Computed values

CCSD(T)//ωB97X-D3(BJ) predicts that the gas-phase dissociative ionization e⁻ + BiF2 → BiF⁺ + F + 2 e⁻ (remark: not checked against measurements) has a thermochemical reaction threshold ΔE(0 K) of 12.13 eV.
ωB97M-V//ωB97X-D3(BJ) predicts that the gas-phase dissociative ionization e⁻ + GeMe2(OMe) → GeMe(OMe)⁺ + CH3 + 2 e⁻ (remark: not checked against measurements) has a thermochemical reaction threshold ΔE(0 K) of 9.73 eV.